Simulation summary

compound	symmetry	case	functional	remark	result
a-Ga-Zn-O (cation ratio Ga:Zn = 1:1)	-	O atom (bonded to 2 Ga and 1 Zn at 1.84 to 2.03 Å), quenched sample no. 8, free of defects	r2SCAN with semicore states	such values missed their lab check; a learned potential made the glass	C_Q(¹⁷O) 5.47 MHz
zinc-blende GaAs	F-43m	Be on Ga's site next to S on As's site, charge 0, atom: As with 1 Be at 2.30 Å and 3 Ga at 2.44 to 2.46 Å, 2.3 Å from the defect	r2SCAN ΔSCF	such values missed their lab check; one k-point can split like atoms by about 0.3 eV	As 3d core-level binding energy shift from the defect-free crystal -0.22 eV; initial-state contribution to the As 3d core-level shift relative to the perfect crystal -0.27 eV; screening contribution to the As 3d binding-energy shift with respect to the pristine crystal 0.05 eV
gaseous InOF	-	name: fluorooxoindium	ωB97M-V//ωB97X-D3(BJ)	-	O 2p character of the added electron's orbital in the geometry-optimised anion 84 %; In 5s character of the added electron's orbital in the geometry-optimised anion 8 %; rms radius of the anion orbital holding the extra electron after geometry relaxation 1.5 Å
orthorhombic TiSi2	Cmcm	S_i diffusion, sulfur substitutes for and ejects a lattice silicon atom during migration, along [001], where diffusion is fastest	r2SCAN + harmonic transition-state theory	not checked against measurements; an unconverged hop may be higher; most of the impurity would be trapped at vacancies, so a measured diffusivity would be lower	log₁₀ D (D in m²/s) at 100 °C -17.6; log₁₀ D (D in m²/s) at 400 °C -12.6; log₁₀ D (D in m²/s) at 800 °C -10.3; activation energy for diffusion from the Arrhenius slope at 400 °C 0.83 eV; log₁₀[D₀/(m² s⁻¹)] at 400 °C -6.5
AlH(acac) on Al-terminated Ni2Al3(10-11)	-	acac: acetylacetonate	rev-vdW-DF2	-	intramolecular Al–H bond length of the adsorbed species 1.59 Å
AlH(CH3)2I* + Cu* → AlH(CH3)I* + Cu(CH3)* on θ-CuAl2(101) with mixed Al/Cu termination	-	-	harmonic transition-state theory on RPBE//rev-vdW-DF2	a bond is so stretched that an adsorbate may be little more than its pieces; the barrier may be far too high, as the path may not begin at the reactant's lowest pose; only an estimate, as no saddle converged; further bonds break past the saddle	log10 of the site-normalized forward rate constant in s⁻¹ at unit coverages, 200 °C -0.4; log10 of the site-normalized forward rate constant in s⁻¹ at unit coverages, 300 °C 1.8; log10 of the site-normalized forward rate constant in s⁻¹ at unit coverages, 400 °C 3.3
5-atom zinc cluster supported on monolayer PtSe2 in the 1T phase	-	minimum-energy configuration found, non-reacted with the surface	r2SCAN+rVV10	this method missed its lab check; the flat form isn't level	cluster binding energy per atom vs. separated adatoms on the surface (positive = bound) 0.36 eV; ΔE for detaching one adatom to infinite separation on the surface 0.61 eV; formation energy per atom with respect to bulk metal 0.99 eV; cluster binding energy per atom with respect to atoms in vacuum (> 0 if bound) 0.70 eV; reaction energy for dissociation into adsorbed fragments of 3 and 2 atoms 0.85 eV
amorphous oxide with a metal composition of In:Ga:Zn = 3:1:1	-	O vacancy with one H 2.2 Å away (charge 0; as H on metal; the missing O was bonded to 2 In and 1 Ga; the metals nearest to the vacant site are In at 1.7 Å, Ga at 1.9 Å, In at 2.9 Å, Zn at 3.2 Å and In at 3.4 Å)	LAK on r2SCAN geometries	not checked against measurements; a learned potential made the glass; it may ionize in a larger cell; this form is never the stable one in HSE06	root-mean-square width of the entire electron spin resonance spectrum arising from indium, gallium and hydrogen hyperfine interactions 127.1 mT; standard deviation of the full EPR spectrum due to In, Ga and H hyperfine splittings excluding the largest-contributing nucleus 52.0 mT; fractional spin participation ratio in a supercell of approximately 170 atoms 0.058
a-In-Zn-O (cation ratio In:Zn = 1:3)	-	O atom (of a hydroxyl; neighbours Zn at 2.05 Å (which has 4 O), In at 2.23 Å (6 O), In at 2.27 Å (4 O); H at 0.974 Å; 0.97 Å from the defect) at interstitial H (charge -1; as a hydroxyl; nearest metals In at 2.6 Å, Zn at 2.7 Å, In at 2.7 Å, Zn at 2.9 Å and Zn at 2.9 Å)	LAK ΔSCF on r2SCAN geometries	a learned potential made the glass; it may ionize in a larger cell; metals trap two of the electrons, and in HSE06 such forms are almost never as stable as charge +1; includes a lasting rearrangement of the glass; without the cell's charged background, about 0.2 eV higher per unit of positive charge	O 1s core-level binding energy shift relative to the O average in the defect-free film 1.63 eV
a-Ga-Zn-O (cation ratio Ga:Zn = 2:1)	-	Ga atom (bonded to 4 O; 2.34 Å from the defect) at interstitial H (charge +1; as a hydroxyl; nearest metals Ga at 2.3 Å, Zn at 2.6 Å, Zn at 2.6 Å, Ga at 3.1 Å and Zn at 3.1 Å)	HSE06 on r2SCAN geometries	such values missed their lab check; a learned potential made the glass	⁷¹Ga NMR quadrupolar coupling parameter C_Q -16.9 MHz
Cl-covered Au(111) at a coverage of 3.4 Cl atoms/nm², starting from the clean surface	-	removal of one surface atom as Au(g), cell area 0.87 nm²	rev-vdW-DF2//r2SCAN+rVV10	not checked against measurements; an upper bound	energy cost of removal at the easiest site found, with any ligands abstracted from the surface 3.49 eV
gaseous Rh(NH2)	-	name: amidorhodium	binary-encounter-Bethe (BEB) theory on G0W0 levels//ωB97X-D3(BJ)	not checked against measurements	Maxwellian electron-impact ionization rate coefficient at T_e = 2 eV 1.2e-15 m³/s; Maxwellian electron-impact ionization rate coefficient at T_e = 3 eV 6.3e-15 m³/s; Maxwellian electron-impact ionization rate coefficient at T_e = 5 eV 2.8e-14 m³/s; Maxwellian electron-impact ionization rate coefficient at T_e = 10 eV 1.1e-13 m³/s
hydroxylated HfO2 (monoclinic) (001), 7.6 bridging OH/nm^2	-	reaction O-H* + Ta(NtBu)(NEt2)3 → O-Ta(NtBu)(NEt2)2* + HNEt2 (first ligand exchange), surface supercell of 1.06 nm²	HSE06-D3(BJ)//r2SCAN+rVV10	r2SCAN+rVV10 missed its lab check on barriers; a lower path may exist; the path ends above the lowest product, and the step's own rise may be far lower	overall kinetic barrier for reaction and desorption (largest cumulative climb between any state and a later one) 0.96 eV
tin on the Ru sublattice at the Σ3 (111)[1-10] symmetric tilt grain boundary in RuAl with the CsCl structure	-	GB solute coverage = 3.24 atoms nm⁻²	DFT (r2SCAN)	the solute's site lies off the boundary plane	nearest-neighbour Sn–Ru spacing (minimum) 2.53 Å; nearest-neighbour Sn–Al spacing (minimum) 2.74 Å; net Bader charge of the Sn solute atom -0.46 e; dilation normal to the GB plane relative to the clean GB 0.31 Å
diamond(100)-(2×1) with H on both atoms of every dimer, one each	-	etch step (*C)CH3 + H(g) → *C• + CH4(g) (H• breaking the last C-C back bond; once the site has reacted with 2 H2), cell area 1.01 nm²	rev-vdW-DF2//r2SCAN+rVV10	r2SCAN+rVV10 missed its lab check on barriers; semilocal DFT tends to lower or remove radicals' barriers	barrier height measured from the adsorbed state 0.37 eV; energy of the TS referenced to the separated reactants 0.26 eV; E_TS − E_products(ads) 4.32 eV; overall barrier height with desorption, max(E_j − E_i) for state j after state i 0.37 eV
amorphous oxide with a metal composition of In:Ga:Zn = 1:1:2	-	O atom (of those within 4 Å) whose 1s level changes most at an O vacancy holding one H (charge -1; with two electrons trapped on metals)	HSE06 ΔSCF on r2SCAN geometries	not checked against measurements; a learned potential made the glass; without the cell's charged background, about 0.2 eV higher per unit of positive charge; most sites may ionize in a larger cell; some sites include a lasting rearrangement of the glass; most sites are probably less stable than at charge +1	mean shift in O 1s core-electron binding energy (ΔCEBE) across 29 sites, measured from the oxygen average in the defect-free film -0.33 eV; O 1s binding energy minus its mean over O atoms in the defect-free film, lowest of 29 sites -1.46 eV; O 1s core-level shift (CLS) from the mean O 1s BE of the defect-free film, maximum across 29 sites 0.93 eV; average O 1s binding energy of the 3 sites bonded to 1 Ga and 2 Zn minus the average for O in the defect-free film 0.13 eV; average O 1s binding energy of the 3 sites bonded to 1 Ga and 3 Zn minus the average for O in the defect-free film 0.51 eV; mean shift in O 1s core-electron binding energy (ΔCEBE) across the 3 sites whose first coordination shell is 1 In, 1 Ga and 2 Zn, measured from the O average in the defect-free film 0.15 eV
GaSb	F-43m	under a constant hydrostatic pressure of 4 GPa, in tension along [111], other stresses relaxed, stress and strain counted from the hydrostatic state	DFT (r2SCAN)	-	deformation enthalpy at 1% elongation 1.0 meV per atom; deformation enthalpy at 2.5% elongation 6.1 meV per atom; deformation enthalpy at 5% elongation 23.9 meV per atom; deformation enthalpy at 7.5% elongation 52.2 meV per atom; deformation enthalpy at 10% elongation 89.8 meV per atom; deformation enthalpy at 12.5% elongation 135.3 meV per atom
one He atom on free-standing graphene with a trivacancy	-	at the top of the permeation barrier	HSE06-D3(BJ) on r2SCAN+rVV10 geometries	the spin state depends on the k-mesh	total spin magnetic moment 0.00 μ_B; largest antiparallel local magnetic moment (magnitude, within the PAW sphere) 0.14 μ_B; largest on-site moment in the PAW sphere, magnitude 0.61 μ_B
zero-bias MIM junction of FE Hf0.5Zr0.5O2(001) (Pca2_1) with W(110) on both sides	-	8 cation planes thick, ordered alloy, bcc W strained to fit the film, abrupt single-domain model, polarization counted from cubic fluorite, with Mo in place of all the outermost cations and 1 O added for each outermost cation at its top interface, at the bottom electrode	TASK on r2SCAN+rVV10 geometries	the same calculation in r2SCAN+rVV10 missed its lab check; sensitive to spin; includes any change in the interface's bonding	Φ_n(P away from electrode) − Φ_n(P toward electrode) -0.50 eV
NH2 adsorbed on α-cristobalite SiO2(101) with 4.9 NH2 per nm²	-	coverage 0.61 per nm², intact	RPBE-D3//r2SCAN+rVV10	not checked against measurements; the surface is metastable, as it has a lower form	ΔE_ads (negative means binding) -0.40 eV
slab model of the orthorhombic Pca21 Hf0.5Zr0.5O2 (010) surface (free-standing, 8 cation layers)	-	polar along c, Hf and Zr ordered in alternate layers, after adsorption of 2 H2O on each face of the 27 Å² cell	LDA on r2SCAN+rVV10 geometries	not checked against measurements	E − E_ref (ref.: bulk monoclinic P21/c with isolated H2O at 0 K) -55.2 meV per cation
a-In-Zn-O (cation ratio In:Zn = 5:1)	-	O atom (bonded to 3 In and 1 Zn; to 3 In without the defect; 3.83 Å from the defect) at interstitial H (charge -1; as a hydroxyl; nearest metals In at 2.6 Å, In at 3.0 Å, In at 3.0 Å, In at 3.3 Å and In at 3.3 Å)	HSE06 on r2SCAN geometries	such values missed their lab check; a learned potential made the glass; the structure isn't a minimum in HSE06; it may ionize in a larger cell; metals trap two of the electrons, and in HSE06 such forms are almost never as stable as charge +1; includes a lasting rearrangement of the glass	C_Q(¹⁷O) -2.45 MHz
4H-SiC	P63mc	Al substituting for Si complexed with F substituting for C (Al_Si–F_C), 4H polytype, charge +1, spin 1/2, on the hexagonal site of Si and the quasi-cubic site of C, about Cs symmetry, nucleus: Si with 4 C at 1.87 to 1.89 Å, 3.08 Å from the atom with the most spin	hybrid DFT (HSE06)	this charge is never the stable one; the isotropic part lacks core polarization	eigenvalue of A(²⁹Si) closest to zero -24.6 MHz; ²⁹Si hyperfine parameter A_2 (principal values ordered by magnitude) -25.2 MHz; silicon-29 hyperfine interaction along the principal axis of strongest coupling -27.0 MHz
clean anatase TiO2(101)	-	F atom (bonded to Mo, and to Ti of the surface; one of 2 alike) of intact adsorbed MoF6, surface coverage 0.86 nm⁻²	HSE06 ΔSCF on r2SCAN+rVV10 geometries	not checked against measurements; at best metastable, as a reacted form is lower	F 1s XPS chemical shift referenced to the F atom bonded to Mo in the free MoF6 molecule -2.45 eV
the intermediate in the aqueous cleavage of the Si-C bond of SiF3-CH2SiH3 (a cluster model of SiC or SiCO) by two HF	-	3 further explicit waters, etchant at 1 mol/L, its parts already together, associative path; at this point: adduct	ωB97M-V/SMD//B3LYP-D4	-	Wiberg bond order (WBO) of the silicon–carbon bond to the leaving group 0.78; q_IAO(central Si) 1.94 e; IAO partial charge of the leaving carbon atom -1.13 e
the reaction Hf(cyclo[CCHCHCHCH])Cp(NH)Cl* → Hf(cyclo[CCHCHCHCH])CpCl* + NH* on Hf/N-terminated HfN(100)	-	-	harmonic transition-state theory on optB88-vdW//rev-vdW-DF2	the same calculation in rev-vdW-DF2 missed its lab check on barriers	log10 of the rate constant of the forward reaction in s⁻¹ at 200 °C -3.6; log10 of the rate constant of the forward reaction in s⁻¹ at 300 °C -0.7; log10 of the rate constant of the forward reaction in s⁻¹ at 400 °C 1.3; lg(k_rev/s⁻¹) at 300 °C, site-normalised, unit coverages 8.2
the reaction Ir(CH2CHCH2)* + O* → Ir* + CH2CH(CH2)O* on Ir(100)	-	-	harmonic transition-state theory on optB88-vdW//rev-vdW-DF2	the same calculation in rev-vdW-DF2 missed its lab check on barriers; the saddle is only one stage's, and another may be higher; DFT didn't follow the whole path; an earlier saddle may be higher	log10 of the site-normalized forward rate constant in s⁻¹ at unit coverages, 200 °C -0.7; log10 of the site-normalized forward rate constant in s⁻¹ at unit coverages, 300 °C 1.6; log10 of the site-normalized forward rate constant in s⁻¹ at unit coverages, 400 °C 3.3; lg(k_rev/s⁻¹) at 300 °C, site-normalised, unit coverages 5.0
cubic NiAl	Pm-3m	random substitution of aluminum by tantalum, 6% of Al sites or 2.8 defects per 100 total sites, initial magnetic moments parallel	DFT-PBEsol	-	smallest nearest-neighbour separation between tantalum atoms 2.94 Å; minimum Ta–Al nearest-neighbor distance 2.84 Å; minimum Ta–Ni nearest-neighbor distance 2.48 Å; smallest nearest-neighbour separation between aluminum atoms 2.78 Å; minimum Al–Ni nearest-neighbor distance 2.46 Å; smallest nearest-neighbour separation between nickel atoms 2.81 Å
Ag(111) (clean surface)	-	ordered monolayer of the phosphonic acid C2H7O3P (R-PO(OH)2 → RPO3H* + ½ H2, R = ethyl)	rev-vdW-DF2	this kind of calculation missed its lab check	grafting density σ with minimum energy per molecule (σ = 3.47, 3.97 or 4.63) 3.97 molecules/nm²
pristine Al(110) after an uptake of 2.2 F atoms nm⁻²	-	recoil ejection of AlF from the surface, T = 0 K, supercell area 0.90 nm², outward normal recoil of the whole AlF species, with its Al atom 1.67 Å deeper than the topmost atom and 7 Al–Al bonds to the surface	PBEsol on r2SCAN geometries	the same calculation in r2SCAN missed its lab check on differences between elements' cohesive energies	ΔE for removal of neutral AlF to infinity (all atoms frozen) 2.31 eV
a-In-Ga-O (cation ratio In:Ga = 2:1)	-	O atom (of a hydroxyl; neighbours In at 2.23 Å (which has 6 O), In at 2.26 Å (5 O); H at 0.971 Å; 0.97 Å from the defect) at interstitial H (charge +1; as a hydroxyl; nearest metals In at 2.6 Å, In at 2.6 Å, In at 2.8 Å, Ga at 2.8 Å and Ga at 3.0 Å)	r2SCAN with a full core hole	such values missed their lab check; a learned potential made the glass	O K-edge absorption onset shift relative to the same atom without the defect 1.99 eV; shift of the intensity-weighted mean energy of the O K-edge absorption vs. the same atom with the defect absent 0.56 eV
Si3N4 on Si(001)	-	interstitial H (charge 0; spin moment 1 μB; 0.3 Å into the Si from the interface; nearest its centre are H at 0.0 Å, N at 1.0 Å and Si at 2.3 Å) in a stack	PBEsol on HSE06 geometries	atoms' shifts narrowly missed their lab check; one small model of the interface; the H stays a proton, with its electrons on the stack's own atoms	defect-induced initial-state N 1s CLS of a single atom at 1.0 Å from the centre of the defect -0.05 eV; defect-induced Si 2p XPS binding energy shift in the initial-state approximation for the one atom of the lower-valued of 2 types located 2.3 Å from the center of the defect -0.40 eV; initial-state Si 2p BE shift due to the defect for the atom with the higher of 2 distinct values 2.3 Å from its center 0.07 eV; defect-induced initial-state N 1s CLS of a single atom at 2.5 Å from the centre of the defect 0.08 eV; defect-induced initial-state Si 2p CLS of a single atom at 2.8 Å from the centre of the defect 0.19 eV; defect-induced initial-state N 1s CLS of a single atom at 2.9 Å from the centre of the defect 0.04 eV